Calculated properties

amorphous SiO2 surface at a coverage of 4.1 OH per nm², C atom (in C4H8O; bonded to H, O and C, and to O of the surface) of reacted butanal (inserted into a surface Si-O bond), areal coverage of 0.69 per square nanometer by HSE06 ΔSCF on r2SCAN+rVV10 geometries (remark: not checked against measurements; one small patch, and a learned potential made the glass; the surface is metastable, as it has a lower form; other products may be lower) -> core-level C 1s binding-energy shift (relative to C bonded to H, O and C in gaseous butanal) 0.36 eV
InGaZnO4 with an amorphous structure, O atom (bonded to 1 In, 1 Ga and 1 Zn; 3.65 Å from the defect) at an O vacancy (charge 0; the missing O was bonded to 2 In and 2 Zn; nearest metals In at 1.4 Å, Zn at 1.8 Å, In at 2.4 Å, Zn at 2.8 Å and In at 3.8 Å) by DFT-r2SCAN (remark: not checked against measurements; a learned potential made the glass; with the core hole its sign may differ) -> initial-state O 1s core-level binding energy shift relative to the O average in the defect-free film -0.26 eV, initial-state oxygen 1s core-electron binding energy minus that of the same atom without the defect -0.03 eV